Computed values

TeS (space group P63/mmc) was studied in r2SCAN, where its volume equals 23 Å^3/atom. Within HISS, AgCuHgGeSe₄ (space group I4̄) is found to have a calculated band gap E_g of 0.9 eV. Li₄HF₃ (space group Pm3̄m) (+2.25% shear strain between [110] and [001]) was studied in PBEsol, where its calculated band gap E_g equals 6.8 eV. Mg₂CdZnTe₂Se₂ (space group Pmm2) was studied in PBEsol, where its formation energy per atom equals -0.7 eV/atom. Within PBEsol, Cd₃ZnTe₃S (space group Pmm2) is found to have a m_h* (harmonic average over directions) of 0.468 m0, a Hill shear modulus of 16.70 GPa, a polycrystalline Young's modulus (Hill) of 44.69 GPa, a maximum phonon frequency at Γ (simulation cell) of 256.2 cm⁻¹, a ΔE_mix vs. Pmm2 Cd₃ZnS₄ and Pmm2 Cd₃ZnTe₄ of 34.54 meV atom⁻¹ and a Poisson's ratio (Hill) of 0.338. Mo₃Ge (space group P4/mmm) was studied in HISS, where its mean density of states in a window of roughly ±0.2 eV centred on E_F equals 0.519 states/eV per atom and its average Fermi velocity equals 6.069 10⁵ m/s. SnMoTe4 (space group P-6m2) (on the lattice of TiMoTe4) was studied in r2SCAN, where its calculated band gap E_g equals 0.0 eV. CoPt2 (space group Immm) (on the lattice of RhPt2) was studied in PBEsol, where its calculated band gap E_g equals 0.0 eV. Within vdW-DF-cx, TaSnSSe3 (space group P3m1) is found to have a calculated band gap E_g of 0.0 eV. Within HSE06, Lu₂NiZn (space group Amm2) is found to have a lowest q = 0 optical phonon frequency ν_opt (minus sign if imaginary) of 71.57 cm⁻¹. SrCa₂O₃ (space group P3̄m1) (at 3 GPa) was studied in r2SCAN, where its change in cell volume equals -2.599 %. Within PBEsol, NbAu3 (space group P4/nmm) is found to have a volume of 17 Å^3/atom.